Within r²SCAN, SrMo$_{2}$O$_{6}$ (C2/m) is found to have a net moment of 0.00 μB/atom.
Within r²SCAN, Bi$_{2}$RuO$_{6}$ (P$\bar{1}$) is found to have a net moment of 0.00 μB/atom.
Within r²SCAN, CrFe$_{3}$NiAl$_{5}$ (P4mm) (remark: the magnetic order is undecided) is found to have a net moment of 0.07 μB/atom.
Within r²SCAN, PrGaAl (P$\bar{6}$m2) (remark: 4f moments left out) is found to have a net moment of 0.00 μB/atom.
Within r²SCAN, CaScGaH$_{2}$ (I4mm) is found to have a net moment of 0.00 μB/atom.
Within r²SCAN, Li$_{2}$PdS$_{2}$ (Immm) is found to have a net moment of 0.00 μB/atom.
Within r²SCAN, Ti$_{3}$Mn$_{2}$Si$_{3}$ (P6$_{3}$/mcm) is found to have a net moment of 0.42 μB/atom.
Mg$_{5}$P$_{3}$I (Pmma) was studied in r²SCAN, where its net moment equals 0.00 μB/atom.
Within r²SCAN, NaTbO$_{2}$ (R$\bar{3}$m) (remark: 4f moments left out) is found to have a net moment of 0.00 μB/atom.
CaPrCdSbO$_{6}$ (Pc) was studied in r²SCAN (remark: 4f moments left out), where its net moment equals 0.00 μB/atom.
Ta$_{3}$Ni$_{2}$Ga (C2/m) was studied in r²SCAN (remark: the magnetic order is undecided), where its net moment equals 0.06 μB/atom.
Ca3LaMn2Ge2O12 (P-1) was studied in r²SCAN, where its net moment equals 0.35 μB/atom.